Calculated properties

Calculations on ScRhP [P4/nmm] with r²SCAN yield a cell volume per atom of 16 Å^3/atom.
With r²SCAN, we obtain for Ba<sub>3</sub>O<sub>2</sub>(O<sub>2</sub>) [C2/m] a cell volume per atom of 19 Å^3/atom.
With r²SCAN, we obtain for LaFe4Al8 [I4/mmm] a cell volume per atom of 15 Å^3/atom.
With r²SCAN, we obtain for Fe4CoPd6Pt7 [Pmm2] a cell volume per atom of 14 Å^3/atom.
With GGA-PBEsol, we obtain for Ti3Mn2FeN [Fd-3m] a cell volume per atom of 12 Å^3/atom.
Calculations on MgAl<sub>2</sub>Se<sub>4</sub> [P-3m1] with r2SCAN+rVV10 yield a cell volume per atom of 24 Å^3/atom.
Calculations on HoFeC<sub>2</sub> [Amm2] with r²SCAN yield a cell volume per atom of 12 Å^3/atom.
With r2SCAN+U+rVV10, we obtain for MnRhO2(SeO3) [P-1] a cell volume per atom of 12 Å^3/atom.
Calculations on BAsO3 [P-1] with r2SCAN+rVV10 yield a cell volume per atom of 13 Å^3/atom.
Calculations on ZnSnSb<sub>2</sub> [R3m] with r2SCAN+rVV10 yield a cell volume per atom of 31 Å^3/atom.
Calculations on Sc3AlCrN5 [P3m1] with r²SCAN yield a cell volume per atom of 11 Å^3/atom.
With r²SCAN, we obtain for Sc<sub>2</sub>MoN<sub>4</sub> [Fd-3m] a cell volume per atom of 12 Å^3/atom.
Calculations on K13Cu15Te14 [P3] with HSE06+D3 yield a cell volume per atom of 26 Å^3/atom.
With r²SCAN, we obtain for CaAlGe<sub>3</sub> [P-3m1] a cell volume per atom of 23 Å^3/atom.
With r²SCAN, we obtain for Cr<sub>5</sub>B<sub>2</sub> [C2/c] a cell volume per atom of 10 Å^3/atom.
Calculations on La<sub>2</sub>FeSi<sub>4</sub> [Amm2] with r²SCAN yield a cell volume per atom of 21 Å^3/atom.
With r²SCAN, we obtain for BaSrY2S5 [Pnnm] a cell volume per atom of 26 Å^3/atom.
With GGA-PBEsol, we obtain for Zr<sub>6</sub>Co<sub>2</sub>C<sub>5</sub>N [Pmmm] a cell volume per atom of 13 Å^3/atom.
With r²SCAN, we obtain for KNiO2 [C2/m] a cell volume per atom of 17 Å^3/atom.
Calculations on Sr<sub>4</sub>Mo<sub>4</sub>O<sub>11</sub> [Pba2] with r²SCAN yield a cell volume per atom of 15 Å^3/atom.
With r2SCAN+rVV10, we obtain for La<sub>2</sub>PNSe<sub>4</sub> [P2<sub>1</sub>] a cell volume per atom of 25 Å^3/atom.
With r²SCAN, we obtain for Ga<sub>2</sub>O [P-3m1] a cell volume per atom of 14 Å^3/atom.
With r²SCAN, we obtain for TiFe4ZnSi2 [P4/mmm] a cell volume per atom of 11 Å^3/atom.
With r2SCAN+U, we obtain for Ba2Ni2O5 [R-3m] a cell volume per atom of 16 Å^3/atom.